Computed values

We ran vdW-DF-cx on CO2 (Fm-3m) and found that its formation energy per atom is 1.84 eV atom⁻¹.

We ran DFT-PBEsol on Ga3BiTe2 (I4/mmm) and found that its formation energy per atom is -0.14 eV atom⁻¹.

We ran DFT-PBEsol on AgCu3In (P-1) and found that its formation energy per atom is 0.04 eV atom⁻¹.

We ran DFT-PBEsol on Sr2ZnWO6 (I4/m) and found that its formation energy per atom is -2.56 eV atom⁻¹.

When PbZrTi2O7 (P21/m) is calculated with MS0 (remark: doubtful: it includes the strain energy of another functional's geometry), the formation energy per atom is -3.01 eV atom⁻¹.

We ran DFT-PBEsol on VCo2Pt (P4/mmm) and found that its formation energy per atom is -0.33 eV atom⁻¹.

When Fe3In4 (C2/m) is calculated with PET-OMat-S (machine-learned potential), the formation energy per atom is 0.20 eV atom⁻¹.

When Nb4B2GeSe (P-6m2) is calculated with RPA@r2SCAN, the formation energy per atom is -0.71 eV atom⁻¹.

When AgAu2AsS4 (Pmn2_1) is calculated with MS1 (remark: doubtful: it includes the strain energy of another functional's geometry), the formation energy per atom is 0.05 eV atom⁻¹.

When Ru2CuAl (P4/mmm) is calculated with optPBE-vdW, the formation energy per atom is -0.12 eV atom⁻¹.

When W3Ag2Ni (P4/mmm) is calculated with DFT-PBEsol, the formation energy per atom is 0.45 eV atom⁻¹.

We ran MS-PBEl on Cr3Zn (Cmmm) (remark: doubtful: it includes the strain energy of another functional's geometry) and found that its formation energy per atom is 0.23 eV atom⁻¹.

When Fr2SnH6 (P-3m1) is calculated with DFT-PBEsol, the formation energy per atom is -0.04 eV atom⁻¹.

When Rh3Ni2 (R-3m) is calculated with optB86b-vdW (remark: doubtful: it includes the strain energy of another functional's geometry), the formation energy per atom is 0.06 eV atom⁻¹.

We ran PET-OMat-S (machine-learned potential) on Ba3LaAu4 (P4/mmm) and found that its formation energy per atom is -0.72 eV atom⁻¹.

When WPt7 (Fm-3m) is calculated with DFT-PBEsol, the formation energy per atom is -0.08 eV atom⁻¹.

We ran WC on Cs2MgSnSe4 (I-42m) and found that its formation energy per atom is -0.99 eV atom⁻¹.

When Cr5Re2 (I4/mmm) is calculated with vdW-DF2, the formation energy per atom is 0.04 eV atom⁻¹.

We ran DFT-HSE06 on RuWO4 (I4_1md) (remark: doubtful: it includes the strain energy of another functional's geometry) and found that its formation energy per atom is -1.66 eV atom⁻¹.

We ran PET-OMAD-S (machine-learned potential) on AuGaClBr3 (P1) and found that its formation energy per atom is -0.67 eV atom⁻¹.

When FePSe4 (C2/m) is calculated with SevenNet-0 (machine-learned potential) (remark: doubtful: it includes the strain energy of another functional's geometry), the formation energy per atom is -0.08 eV atom⁻¹.

We ran r2SCAN+D3(BJ) on C8H7BrSe2 (P-1) and found that its formation energy per atom is 0.04 eV atom⁻¹.

We ran DFT (LDA) on Mn3AuN (P-4m2) (remark: doubtful: it includes the strain energy of another functional's geometry) and found that its formation energy per atom is -0.08 eV atom⁻¹.

We ran PET-MAD-S 1.6+D3(BJ) (machine-learned potential) on RbH2I (Pmmn) and found that its formation energy per atom is -0.92 eV atom⁻¹.